DFT results

When a silver substitutional on aluminum in α-Al2O3 (R-3c, rhombohedral) (charge +1, spin 1/2, about C1 symmetry, nucleus: Al with 6 O at 1.82 to 1.99 Å, 2.85 Å from the atom with the most spin) is calculated with r²SCAN on HSE06 geometries, the ²⁷Al C_Q is -2.15 MHz and the site spin magnetisation (Voronoi-cell integration) is -0.002 electrons.
When the zirconium-hydrogen pair (Zr_Al–H_i) in 2H-AlN (charge +1, spin 1/2, about Cs symmetry, nucleus: Al with 4 N at 1.88 to 1.90 Å, 4.06 Å from the atom with the most spin) is calculated with HSE (remark: this charge is never the stable one), the ²⁷Al C_Q is 3.04 MHz, the quadrupole asymmetry parameter is 0.07, the site spin magnetisation (Voronoi-cell integration) is 0.009 electrons, the net s-electron spin within the atom's projector augmented-wave sphere is 0.002 electrons, the p-orbital spin population in the atom's PAW sphere is 0.005 electrons and the N_d↑ − N_d↓ in the atom's PAW sphere is 0.002 electrons.